Calculated properties

We ran transition-state theory on rev-vdW-DF2//r2SCAN+rVV10 on the reaction AlMe3 → AlMe2* + Me* (AlMe3 = trimethylaluminium) at a full inhibitor layer of (dimethylamino)trimethylsilane (bound by SiMe3(NMe2) → SiC5H14N* + ½ H2; 2.0 per nm²), less one molecule per cell, on bare W(110) (1.48 nm² cell, gas at 10 Pa) (remark: not checked against measurements; with estimated vibrations) and found that its base-10 logarithm of the unimolecular rate constant from the adsorbed state in s⁻¹ at 250 °C is 11.9. When the reaction [C5H14NSi]* + Ta(NMe2)5 → NMe2* + [C5H14NSi]Ta(NMe2)4* (Ta(NMe2)5 = pentakis(dimethylamido)tantalum) at a full inhibitor layer of (dimethylamino)trimethylsilane (bound by SiMe3(NMe2) → SiC5H14N* + ½ H2; 1.9 per nm²) on clean Ru(0001) (1.57 nm² cell, gas at 10 Pa) is calculated with transition-state theory on rev-vdW-DF2//r2SCAN+rVV10 (remark: not checked against measurements; from a constrained structure, not a true saddle; with estimated vibrations), the base-10 logarithm of the unimolecular rate constant from the adsorbed state in s⁻¹ at 250 °C is -22.5. We ran transition-state theory on HSE06-D3(BJ)//r2SCAN+rVV10 on the reaction Mo(CO)5* + H2 → Mo(CO)4(H2)* + CO on β-Si3N4(0001) with 6.0 OH and 6.0 NH per nm², carrying the product of Mo(CO)6 → Mo(CO)5* + CO (1.50 nm² cell, gas at 10 Pa) (remark: not checked against measurements; the ligand could probably leave far faster unaided; the slab has a lower form) and found that its base-10 logarithm of the unimolecular rate constant from the adsorbed state in s⁻¹ at 250 °C is 3.3. We ran transition-state theory on rev-vdW-DF2//r2SCAN+rVV10 on the reaction Hf(NMe2)4 → Hf(NMe2)3* + NMe2* (Hf(NMe2)4 = tetrakis(dimethylamido)hafnium) at a full inhibitor layer of bis(dimethylamino)dimethylsilane (bound by SiMe2(NMe2)2 → SiC4H12N* + C2H6N*; 1.3 per nm²) on bare C54 TiSi2(001) surface (1.57 nm² cell, gas at 10 Pa) (remark: not checked against measurements; the inhibitors move aside, over an unknown barrier; the slab has a lower form; with estimated vibrations) and found that its base-10 logarithm of the unimolecular rate constant from the adsorbed state in s⁻¹ at 250 °C is -22.6. We ran transition-state theory on rev-vdW-DF2//r2SCAN+rVV10 on the reaction [C5H13O2Si]* + Hf(NMe2)4 → NMe2* + [C5H13O2Si]Hf(NMe2)3* (Hf(NMe2)4 = tetrakis(dimethylamido)hafnium) at a full inhibitor layer of trimethoxy(propyl)silane (bound by Si(nPr)(OMe)3 + H* → SiC5H13O2* + CH4O; 2.3 per nm²) on hydroxylated monoclinic ZrO2(-111), with 4.5 bridging OH per nm² (1.33 nm² cell, gas at 10 Pa) (remark: not checked against measurements; from a constrained structure, not a true saddle; with estimated vibrations) and found that its base-10 logarithm of the unimolecular rate constant from the adsorbed state in s⁻¹ at 250 °C is -33.0. When the reaction Ru(tmm)(CO)3 → Ru(tmm)(CO)2* + CO (Ru(tmm)(CO)3 = tricarbonyl(trimethylenemethane)ruthenium) on Si0.5Ge0.5(100)-(2×1) slab with one H adsorbed on each atom of the surface dimers (1.22 nm² cell, gas at 10 Pa) is calculated with transition-state theory on optB88-vdW//r2SCAN+rVV10 (remark: r2SCAN+rVV10 missed its lab check on sticking probabilities; one random arrangement of the alloy; with estimated vibrations), the base-10 logarithm of the unimolecular rate constant from the adsorbed state in s⁻¹ at 250 °C is -4.7. When the reaction O-H* + MoOCl4 → O-MoCl4(OH)* on native oxide of tungsten, modeled as amorphous WO3 with 4.1 OH per nm² (1.46 nm² cell, gas at 10 Pa) is calculated with transition-state theory on rev-vdW-DF2//r2SCAN+rVV10 (remark: this method missed its lab check on sticking probabilities; one patch of a glass that a learned potential made; other bonds change too; the saddle may be that of another motion; with estimated vibrations), the base-10 logarithm of the unimolecular rate constant from the adsorbed state in s⁻¹ at 250 °C is 4.0. When the reaction Ru(tmm)(CO)3 → Ru(tmm)(CO)2* + CO (Ru(tmm)(CO)3 = tricarbonyl(trimethylenemethane)ruthenium) on wurtzite CoO(0001) with 5.7 bridging OH per nm² (a model of cobalt's native oxide) (1.40 nm² cell, gas at 10 Pa) is calculated with transition-state theory on HSE06-D3(BJ)//r2SCAN+rVV10 (remark: r2SCAN+rVV10 missed its lab check on sticking probabilities; a lower path may exist), the base-10 logarithm of the unimolecular rate constant from the adsorbed state in s⁻¹ at 250 °C is -5.0. When the reaction Ge-H* + Ge2H6 → Ge-GeH3* + GeH4 on Ge(100) (2×1) reconstructed surface with every dimer atom capped by one H (1.28 nm² cell, gas at 10 Pa) is calculated with transition-state theory on rev-vdW-DF2//r2SCAN+rVV10 (remark: this method missed its lab check on sticking probabilities; a lower path may exist; with estimated vibrations), the base-10 logarithm of the unimolecular rate constant from the adsorbed state in s⁻¹ at 250 °C is -5.1. When the reaction Hacac → acac* + H* (by O-H scission, opening one of the surface's Si-Si bonds; Hacac = acetylacetone (enol)) on Si(100) (2×1) reconstructed surface with every dimer atom capped by one H (1.18 nm² cell, gas at 10 Pa) is calculated with transition-state theory on optB88-vdW//r2SCAN+rVV10 (remark: r2SCAN+rVV10 missed its lab check on sticking probabilities; the saddle may be that of another motion; with estimated vibrations), the base-10 logarithm of the unimolecular rate constant from the adsorbed state in s⁻¹ at 250 °C is -0.1. When the reaction PhCOOH → C7H5O2* + H* (by O-H scission, opening one of the surface's Si-O bonds; PhCOOH = benzoic acid) on amorphous SiO2 with 4.1 OH per nm² (1.45 nm² cell, gas at 10 Pa) is calculated with transition-state theory on HSE06-D3(BJ)//r2SCAN+rVV10 (remark: r2SCAN+rVV10 missed its lab check on sticking probabilities; one patch of a glass that a learned potential made; the slab has a lower form; with estimated vibrations), the base-10 logarithm of the unimolecular rate constant from the adsorbed state in s⁻¹ at 250 °C is 0.9. When the reaction WF6 → WF6* (between the inhibitors) at a full inhibitor layer of acetylacetone (enol) (bound by Hacac → C5H7O2* + ½ H2; 3.4 per nm²), less one molecule per cell, on clean TiN(100) (1.78 nm² cell, gas at 10 Pa) is calculated with transition-state theory on optB88-vdW//r2SCAN+rVV10 (remark: not checked against measurements; from a constrained structure, not a true saddle; its electronic state is in doubt; the adsorbed precursor is ionized, so this holds only at about one per cell; the top may be a constrained point on the way into the layer; with estimated vibrations), the base-10 logarithm of the unimolecular rate constant from the adsorbed state in s⁻¹ at 400 °C is 8.7.